Calculations on Mg2NiPd (space group Fm-3m) with MS2 yield a computed energy band gap of 0.00 eV.